ordered Sc$_{0.5}$In$_{0.5}$N (space group P4/mmm, No. 123) by GW (G0W0@LDA) → calculated VBM–CBM gap 1.34 eV
SnGe$_{2}$SeTe$_{2}$ (space group P3m1, No. 156), (0001) biaxial strain, ε = +0.75% by PBEsol → V/N 26.4 Å3/atom
NiFe (space group Pm-3m) by PBEsol → density 8.625 g cm⁻³, avg. NN distance r$_{NN}$ 2.429 Å, lattice constant a 2.804 Å, shortest Ni nearest-neighbor distance 2.429 Å [observed: NiFe (tetrataenite, P4/mmm): density = 8.275 g/cm³ (calculated from cell)]
Au$_{2}$In$_{2}$O$_{3}$S$_{3}$ (space group C2, No. 5), (100) biaxial strain, ε = -1% by PBEsol → calculated VBM–CBM gap 0.45 eV
ordered Cd$_{0.5}$Hg$_{0.5}$Te$_{0.875}$Se$_{0.125}$ (space group P3m1, No. 156), (10$\bar{1}$0) biaxial strain, ε = +0.8% by SevenNet-l3i5 (machine-learned potential) → V/N 36.3 Å3/atom
NiPtCoFe (space group Pmmm, No. 47), (001) biaxial strain, ε = +0.8% by PBE → V/N 12.5 Å3/atom
ZnSiN$_{2}$ (space group P3m1, No. 156), uniaxially strained by +2% along [0001] by LDA → V/N 10.3 Å3/atom
Mg$_{2}$PBr (space group R3m, No. 160) by PBEsol → V/N 27.0 Å3/atom
InP (space group P6$_{3}$mc, No. 186), constrained to the InAs lattice by PET-MAD-S 1.6 (machine-learned potential) → elastic stiffness coefficient c$_{44}$ 27.10 GPa, Poisson's ratio (Hill) 0.210, polycrystalline P-wave velocity 4.479 km s⁻¹, isotropic aggregate V$_{S}$ 2.714 km s⁻¹, Debye temperature (elastic) 292.7 K [observed: unstrained InP (F-43m): Poisson's ratio = 0.36, longitudinal speed of sound = 5.16 km/s, transverse speed of sound = 3.08 km/s, Debye temperature = 321 K]
NbZrO$_{4}$ (space group P$\bar{4}$m2, No. 115), (001) biaxial strain, ε = +1.5% by PBEsol → V/N 10.9 Å3/atom
In2Al3As5 (space group R3m), +3% biaxial strain in the (0001) plane, other dimensions held by LDA → CBM effective mass 0.03 mₑ
SnHf3Ge4 (space group P3m1) by PBE → formation energy per atom 0.17 eV atom⁻¹
CuBa$_{2}$S$_{3}$ (space group P$\bar{6}$, No. 174) by PBEsol+D3(BJ) (remark: doubtful: it includes the strain energy of another functional's geometry) → formation energy per atom -1.11 eV atom⁻¹
InGaN2 (space group Cm), +1.5% uniaxial strain along [001] by GFN1-xTB (tight binding) → V/N 15.0 Å3/atom
NaCl-type BiSc by PBE → bulk modulus K 59 GPa
In$_{2}$Cu$_{3}$Ag$_{3}$ (space group Pmm2, No. 25), uniaxially strained by -1% along [100] by TPSS → average DOS within approximately ±0.2 eV of the Fermi level 0.297 states/eV per atom